Simulation summary

Calculations on ordered Cd0.2Zn0.8S [I-4m2, #119] with PET-OMAD-S (machine-learned potential) yield a cell volume per atom of 20.2 Å^3/atom.
With LDA, we obtain for SnMoS4 [P-6m2, #187] a theoretical band gap of 0.00 eV.